Task: estimate the detailed balance with unit sticking on optB88-vdW//rev-vdW-DF2 result for the AlI adsorbate on Mo(321) (remark: the same calculation in rev-vdW-DF2 missed its lab check on binding energies).
Answer: common logarithm of the desorption rate coefficient k$_{des}$ in s⁻¹ at 200 °C -24.9, common logarithm of the desorption rate coefficient k$_{des}$ in s⁻¹ at 300 °C -17.8 and common logarithm of the desorption rate coefficient k$_{des}$ in s⁻¹ at 400 °C -12.8